We ran PET-MAD-S 1.6 (machine-learned potential) on rhombohedral NSiTi2 (space group R-3m) and found that its cell volume per atom is 12.5 Å³/atom.
We ran DFT-PBEsol on rhombohedral CuINi2O6 (space group R3) (remark: without LO-TO splitting) and found that its top zone-centre optical mode is 537 1/cm.
We ran PET-OMAD-S (machine-learned potential) on trigonal As2Au2BaPb (space group P-3m1) (under biaxial strain of +1.6% in the (11-20) plane, other dimensions fixed) and found that its elastic strain energy is 5.150 meV per atom and its mean in-plane stress σ∥ (positive = tensile) is 2.022 GPa.
When rhombohedral Ba2BrSb (space group R-3m) is calculated with DFT-PBEsol, the harmonic mean of the directional hole effective masses is 0.540 mₑ, the Voigt–Reuss–Hill shear modulus is 12.82 GPa, the polycrystalline Young's modulus (Hill) is 32.41 GPa, the elastic constant C11 is 45.70 GPa and the elastic constant C12 is 16.13 GPa.